First-principles data

When an O atom (bonded to 3 In and 1 Ga; 2.69 Å from the defect) at an O vacancy holding one H (charge +1; as H on metal; the missing O was bonded to 1 In and 2 Ga; nearest metals Ga at 1.8 Å, Ga at 2.2 Å, In at 2.3 Å, In at 3.2 Å and Ga at 3.2 Å) in amorphous In-Ga oxide (In:Ga = 3:1) is calculated with HSE06 on r2SCAN geometries (remark: such values missed their lab check; a learned potential made the glass), the ¹⁷O quadrupolar coupling constant C_Q is -3.05 MHz.
We ran LAK on r2SCAN geometries on an O atom (bonded to 3 In and 1 Zn; 3.49 Å from the defect) (the higher in coupling of 2 such) at an O vacancy (charge 0; the missing O was bonded to 1 In and 3 Zn; nearest metals Zn at 1.5 Å, Zn at 1.7 Å, Zn at 1.7 Å, Zn at 2.7 Å and In at 3.0 Å) in non-crystalline In-Zn oxide of metal composition In:Zn = 1:1 (remark: such values missed their lab check; a learned potential made the glass; it may ionize in a larger cell; includes a lasting rearrangement of the glass; the sign means little, as η is near 1) and found that its ¹⁷O quadrupolar coupling constant C_Q is -2.57 MHz.
When an O atom (bonded to 1 In, 1 Ga and 1 Zn at 1.86 to 2.05 Å) in underdense amorphous InGaZnO₄ of density 5.53 g/cm³ (defect-free, quenched sample 3) is calculated with r²SCAN (remark: such values missed their lab check; a learned potential made the glass), the ¹⁷O quadrupolar coupling constant C_Q is 4.85 MHz and the asymmetry parameter of the nuclear quadrupole interaction is 0.62.
When an O atom (bonded to 1 In, 1 Ga and 2 Zn at 1.84 to 2.27 Å) in In-Ga-Zn oxide (amorphous, 2:2:1 metal atomic ratio) (defect-free, quenched sample 4) is calculated with LAK on r2SCAN geometries (remark: such values missed their lab check; a learned potential made the glass), the ¹⁷O quadrupolar coupling constant C_Q is 1.98 MHz.
We ran LAK on r2SCAN geometries on an O atom (of a hydroxyl; neighbours In at 2.08 Å (which has 5 O), In at 2.28 Å (4 O), Zn at 2.29 Å (5 O); H at 0.986 Å; 0.99 Å from the defect) at interstitial H (charge -1; as a hydroxyl; nearest metals Zn at 2.3 Å, In at 2.5 Å, In at 2.8 Å, Zn at 2.8 Å and Ga at 3.1 Å) in In-Ga-Zn oxide (amorphous, 1:1:2 metal atomic ratio) (remark: such values missed their lab check; a learned potential made the glass; it may ionize in a larger cell; metals trap two of the electrons, and in HSE06 such forms are almost never as stable as charge +1; includes a lasting rearrangement of the glass) and found that its ¹⁷O quadrupolar coupling constant C_Q is -5.71 MHz and its asymmetry parameter of the nuclear quadrupole interaction is 0.61.
We ran LAK on r2SCAN geometries on an O atom (bonded to 1 In and 2 Ga; 3.27 Å from the defect) at interstitial H (charge +1; as a hydroxyl; nearest metals Ga at 2.5 Å, Ga at 2.5 Å, Ga at 2.7 Å, Ga at 3.3 Å and Ga at 3.5 Å) in non-crystalline In-Ga oxide of metal composition In:Ga = 1:2 (remark: such values missed their lab check; a learned potential made the glass) and found that its ¹⁷O quadrupolar coupling constant C_Q is 4.70 MHz.
When an O atom (bonded to 3 In and 1 Ga; 3.37 Å from the defect) at interstitial H (charge +1; as a hydroxyl; nearest metals Ga at 2.4 Å, Ga at 2.5 Å, In at 2.5 Å, In at 2.6 Å and Ga at 3.1 Å) in non-crystalline In-Ga oxide of metal composition In:Ga = 1:1 is calculated with r²SCAN (remark: such values missed their lab check; a learned potential made the glass), the ¹⁷O quadrupolar coupling constant C_Q is -2.99 MHz and the asymmetry parameter of the nuclear quadrupole interaction is 0.60.
When an O atom (bonded to 2 In and 1 Zn at 1.86 to 2.08 Å) in In-Ga-Zn oxide (amorphous, 5:1:6 metal atomic ratio) (defect-free, quenched sample 1) is calculated with r²SCAN (remark: such values missed their lab check; a learned potential made the glass), the ¹⁷O quadrupolar coupling constant C_Q is 3.20 MHz and the asymmetry parameter of the nuclear quadrupole interaction is 0.54.